rhombohedral Li4CaSb2 (R-3m) | HSE06 hybrid DFT (remark: doubtful: it includes the strain energy of another functional's geometry) | formation energy -0.87 eV/atom
Ba2SrCaCd (P4/mmm) | HSE06 hybrid DFT (remark: doubtful: it includes the strain energy of another functional's geometry) | formation energy 0.00 eV/atom
LiCd2InSe4 (I-42m) | PET-MAD-S 1.6+D3(BJ) (machine-learned potential) | formation energy -0.90 eV/atom
cubic NbRh7 (Fm-3m) | DFT (PBEsol) | formation energy -0.25 eV/atom
rhombohedral Pt3Se2 (R32) | r2SCAN meta-GGA | formation energy -0.10 eV/atom
cubic Mg3PCl3 (Pm-3m) | DFT (PBEsol) | formation energy -1.44 eV/atom
trigonal CsLiAg2Te2 (P-3m1) | r2SCAN meta-GGA | formation energy -0.71 eV/atom
WTiZrSnS8 (P-1) | DFT (PBEsol) | formation energy -0.95 eV/atom
trigonal BaTeWO6 (P3) | r2SCAN meta-GGA | formation energy -2.21 eV/atom
orthorhombic Mg3Cd2ZnO6 (Amm2) | rVV10 | formation energy -2.04 eV/atom
Zr3N4 (C2/m) | DFT (PBEsol) (remark: doubtful: two programs disagree under PBEsol) | formation energy -1.71 eV/atom
tetragonal indium orthoniobate (InNbO4) (I-4m2) | AM05 | formation energy -2.26 eV/atom
rhombohedral Ca2MgGa3 (R-3m) | HSE06 hybrid DFT | formation energy -0.39 eV/atom
cubic In4Sn4BiSb3 (P-43m) | r²SCAN+rVV10+SOC | formation energy 0.19 eV/atom
full-Heusler TaFe2Ga | MACE-MPA-0 (machine-learned potential) | formation energy -0.27 eV/atom
MgAgSb (P63mc) | r2SCAN meta-GGA | formation energy -0.22 eV/atom